Calculated properties

compound  system  functional  remark  ΔBE(Hf 4f7/2) vs. the substrate peak [eV]
bare monoclinic HfO2(-111)  surface Hf atom (bonded to 6 O, and to F of the adsorbate; 1.3 Å below the adsorbate-free surface's top heavy atom) beside reacted SiMe3F (split into C3H9Si (on O) and F (on Hf)), coverage 0.76 per nm²  HSE06 ΔSCF on r2SCAN+rVV10 geometries  its lab check passed, but had no case like this; other products may be lower; less sure for a transition metal in a compound  0.10